DFT results

a free-standing (111) film of 5 cation layers cut from polar orthorhombic (Pca21) HfO2, polar axis c, 1×2 cell, with 1 × (OH⁻ added on the positive face and H⁺ added on the negative face) per 90 Å² cell
functional: r2SCAN+rVV10
remark: not checked against measurements; includes the effect of the field from its faces' net charge
excess stress per surface in the direction of the 7.11 Å cell edge (positive values tensile): 4.48 N/m
excess stress per surface transverse to the 7.11 Å cell edge (positive values tensile): 3.34 N/m
magnitude of the shear component of the excess stress per face along the 7.11 Å axis: 0.09 N/m